Simulation summary

Within PET-OMat-S (machine-learned potential), Ca6ZnAl [I4/mmm] is found to have an elastic constant C44 of 18.15 GPa, a Poisson's ratio (Hill average) of 0.217, a longitudinal speed of sound in a polycrystal of 4.530 km/s, a transverse speed of sound in a polycrystal of 2.723 km/s and an elastic Debye temperature of 277.4 K. YIr2GaSi [P4/nmm] was studied in PET-OMat-S (machine-learned potential), where its elastic constant C44 equals 48.51 GPa, its Poisson's ratio (Hill average) equals 0.366, its longitudinal speed of sound in a polycrystal equals 4.505 km/s, its transverse speed of sound in a polycrystal equals 2.068 km/s and its elastic Debye temperature equals 267.6 K. Within MACE-MPA-0 (machine-learned potential), tetragonal ordered Ta0.5Nb0.5W0.5Mo0.5 [P4mm] is found to have an elastic constant C44 of 56.27 GPa, a Poisson's ratio (Hill average) of 0.363, a longitudinal speed of sound in a polycrystal of 5.348 km/s, a transverse speed of sound in a polycrystal of 2.477 km/s and an elastic Debye temperature of 323.1 K. Hg4Ag4Pd [I4/mmm] was studied in MACE-MPA-0 (machine-learned potential), where its elastic constant C44 equals 13.91 GPa, its highest zone-centre vibration of the computed cell equals 121.7 cm⁻¹, its energy of mixing from Hg4Ag5 and Hg4Pd5 in the I4/mmm structure equals -9.650 meV/atom, its Poisson's ratio (Hill average) equals 0.415, its longitudinal speed of sound in a polycrystal equals 2.588 km/s and its transverse speed of sound in a polycrystal equals 0.986 km/s. tetragonal CdZn2SSe2 [I-4m2] was studied in PET-MAD-S 1.6+D3(BJ) (machine-learned potential), where its elastic constant C44 equals 30.79 GPa, its Poisson's ratio (Hill average) equals 0.332, its longitudinal speed of sound in a polycrystal equals 4.262 km/s, its transverse speed of sound in a polycrystal equals 2.139 km/s and its elastic Debye temperature equals 250.9 K. Within PET-MAD-S 1.6 (machine-learned potential), tetragonal SrCa2Au3 [P4/mmm] is found to have an elastic constant C44 of 22.54 GPa, a Poisson's ratio (Hill average) of 0.303, a longitudinal speed of sound in a polycrystal of 3.055 km/s, a transverse speed of sound in a polycrystal of 1.624 km/s and an elastic Debye temperature of 185.1 K. Within SevenNet-0 (machine-learned potential), tetragonal Mg8La [I4/mmm] (remark: doubtful: it relaxed to a cell whose proportions differ from the given one's by over 8%) is found to have an elastic constant C44 of 17.18 GPa, a Poisson's ratio (Hill average) of 0.345, a longitudinal speed of sound in a polycrystal of 4.678 km/s, a transverse speed of sound in a polycrystal of 2.273 km/s and an elastic Debye temperature of 259.6 K. tetragonal Pt7SnSb2 [I4/mmm] was studied in PET-OMat-S (machine-learned potential), where its elastic constant C44 equals 45.45 GPa, its Poisson's ratio (Hill average) equals 0.365, its longitudinal speed of sound in a polycrystal equals 3.820 km/s, its transverse speed of sound in a polycrystal equals 1.761 km/s and its elastic Debye temperature equals 223.0 K. trigonal SrCuO6I [P312] was studied in SevenNet-l3i5 (machine-learned potential), where its elastic constant C44 equals 33.35 GPa, its Poisson's ratio (Hill average) equals 0.308, its longitudinal speed of sound in a polycrystal equals 5.163 km/s, its transverse speed of sound in a polycrystal equals 2.721 km/s and its elastic Debye temperature equals 374.3 K. HfTiSnS6 [R3] was studied in PET-OMat-S+D3(BJ) (machine-learned potential), where its elastic constant C44 equals 14.22 GPa and its Poisson's ratio (Hill average) equals 0.254. trigonal TaW3Mo2N6 [P3m1] was studied in SevenNet-0 (machine-learned potential), where its elastic constant C44 equals 9.02 GPa and its Poisson's ratio (Hill average) equals 0.435. Within PET-MAD-S 1.6 (machine-learned potential), W5As4 [I4/m] is found to have an elastic constant C44 of 99.15 GPa, a Poisson's ratio (Hill average) of 0.281, a longitudinal speed of sound in a polycrystal of 4.599 km/s, a transverse speed of sound in a polycrystal of 2.540 km/s and an elastic Debye temperature of 329.4 K. tetragonal Ti4TaRu5 [P4/mmm] was studied in PBEsol, where its elastic constant C44 equals 94.63 GPa, its Poisson's ratio (Hill average) equals 0.302, its longitudinal speed of sound in a polycrystal equals 6.181 km/s, its transverse speed of sound in a polycrystal equals 3.292 km/s and its elastic Debye temperature equals 450.2 K. Within MACE-MPA-0 (machine-learned potential), SrIn2Ge2O8 [P-3] is found to have an elastic constant C44 of 15.21 GPa, a highest zone-centre vibration of the computed cell of 885.5 cm⁻¹, a Poisson's ratio (Hill average) of 0.367, a longitudinal speed of sound in a polycrystal of 4.793 km/s, a transverse speed of sound in a polycrystal of 2.199 km/s and an elastic Debye temperature of 283.8 K. CsRb2K2LiBi2 [R-3m] was studied in rev-vdW-DF2, where its elastic constant C44 equals 2.13 GPa, its energy of mixing from Rb3K2LiBi2 and Cs3K2LiBi2 in the R-3m structure equals -3.470 meV/atom and its Poisson's ratio (Hill average) equals 0.298. Hf4ZnGa [P4/mcc] was studied in PET-OMat-S (machine-learned potential), where its elastic constant C44 equals 59.85 GPa, its Poisson's ratio (Hill average) equals 0.316, its longitudinal speed of sound in a polycrystal equals 3.781 km/s, its transverse speed of sound in a polycrystal equals 1.963 km/s and its elastic Debye temperature equals 242.1 K. tetragonal LiCd2GaS4 [I-42m] was studied in MACE-MPA-0 (machine-learned potential), where its elastic constant C44 equals 28.68 GPa, its Poisson's ratio (Hill average) equals 0.315, its longitudinal speed of sound in a polycrystal equals 4.261 km/s, its transverse speed of sound in a polycrystal equals 2.213 km/s and its elastic Debye temperature equals 257.7 K. tetragonal LiAg3Cl4 [I-42m] was studied in PET-OMAD-S (machine-learned potential), where its elastic constant C44 equals 3.67 GPa, its Poisson's ratio (Hill average) equals 0.453, its longitudinal speed of sound in a polycrystal equals 3.012 km/s, its transverse speed of sound in a polycrystal equals 0.883 km/s and its elastic Debye temperature equals 103.9 K. tetragonal Co4Pt3Pd2Ni [P4/mmm] was studied in EAM (force field), where its elastic constant C44 equals 95.20 GPa, its Poisson's ratio (Hill average) equals 0.362, its longitudinal speed of sound in a polycrystal equals 4.594 km/s, its transverse speed of sound in a polycrystal equals 2.135 km/s and its elastic Debye temperature equals 305.2 K. trigonal CsScHgF6 [P312] was studied in SevenNet-0+D3(BJ) (machine-learned potential), where its elastic constant C44 equals 10.38 GPa and its Poisson's ratio (Hill average) equals 0.344. Within PET-OMat-S (machine-learned potential), hexagonal Mn5Co [P-62m] is found to have an elastic constant C44 of 94.98 GPa, a Poisson's ratio (Hill average) of 0.269, a longitudinal speed of sound in a polycrystal of 6.193 km/s, a transverse speed of sound in a polycrystal of 3.480 km/s and an elastic Debye temperature of 525.4 K. Within EAM (force field), tetragonal W2Mo5 [I4/mmm] is found to have an elastic constant C44 of 123.6 GPa, a Poisson's ratio (Hill average) of 0.301, a longitudinal speed of sound in a polycrystal of 6.013 km/s, a transverse speed of sound in a polycrystal of 3.211 km/s and an elastic Debye temperature of 425.7 K. Within PET-OMat-S (machine-learned potential), Ag2Cu2In [R-3m] is found to have an elastic constant C44 of 21.41 GPa, a Poisson's ratio (Hill average) of 0.376, a longitudinal speed of sound in a polycrystal of 3.510 km/s, a transverse speed of sound in a polycrystal of 1.565 km/s and an elastic Debye temperature of 204.8 K. Within MACE-MPA-0 (machine-learned potential), TiCrC [R3m] is found to have an elastic constant C44 of 42.41 GPa, a Poisson's ratio (Hill average) of 0.348, a longitudinal speed of sound in a polycrystal of 6.438 km/s, a transverse speed of sound in a polycrystal of 3.107 km/s and an elastic Debye temperature of 468.1 K. CdBe3Te4 [I-42m] was studied in PET-MAD-S 1.6 (machine-learned potential), where its elastic constant C44 equals 37.76 GPa, its Poisson's ratio (Hill average) equals 0.259, its longitudinal speed of sound in a polycrystal equals 4.111 km/s, its transverse speed of sound in a polycrystal equals 2.344 km/s and its elastic Debye temperature equals 263.9 K. Within PET-OMat-S (machine-learned potential), tetragonal Mo4Cr3 [I4/mmm] is found to have an elastic constant C44 of 77.62 GPa, a Poisson's ratio (Hill average) of 0.318, a longitudinal speed of sound in a polycrystal of 6.317 km/s, a transverse speed of sound in a polycrystal of 3.263 km/s and an elastic Debye temperature of 450.7 K. Within PET-OMat-S (machine-learned potential), tetragonal SrGeN2 [I-42d] is found to have an elastic constant C44 of 64.89 GPa, a Poisson's ratio (Hill average) of 0.295, a longitudinal speed of sound in a polycrystal of 5.626 km/s, a transverse speed of sound in a polycrystal of 3.033 km/s and an elastic Debye temperature of 410.7 K. tetragonal Cs2AlF5 [P4/mmm] was studied in LDA, where its elastic constant C44 equals 25.68 GPa, its Poisson's ratio (Hill average) equals 0.270, its longitudinal speed of sound in a polycrystal equals 3.930 km/s, its transverse speed of sound in a polycrystal equals 2.206 km/s and its elastic Debye temperature equals 276.5 K. tetragonal BaIr4Si4 [I4/m] was studied in SevenNet-l3i5 (machine-learned potential), where its elastic constant C44 equals 56.55 GPa, its Poisson's ratio (Hill average) equals 0.362, its longitudinal speed of sound in a polycrystal equals 4.432 km/s, its transverse speed of sound in a polycrystal equals 2.059 km/s and its elastic Debye temperature equals 264.3 K. RbLiZnSe2 [I-4m2] was studied in PET-OMAD-S (machine-learned potential), where its elastic constant C44 equals 13.27 GPa, its Poisson's ratio (Hill average) equals 0.236, its longitudinal speed of sound in a polycrystal equals 3.356 km/s, its transverse speed of sound in a polycrystal equals 1.972 km/s and its elastic Debye temperature equals 227.1 K. tetragonal Mg2PdSn2 [I41/amd] was studied in PET-OMAD-S (machine-learned potential), where its elastic constant C44 equals 23.62 GPa, its Poisson's ratio (Hill average) equals 0.353, its longitudinal speed of sound in a polycrystal equals 3.831 km/s, its transverse speed of sound in a polycrystal equals 1.827 km/s and its elastic Debye temperature equals 220.7 K. rhombohedral Al4Ti3C6 [R-3m] was studied in PET-OMat-S (machine-learned potential), where its elastic constant C44 equals 126.3 GPa and its Poisson's ratio (Hill average) equals 0.236.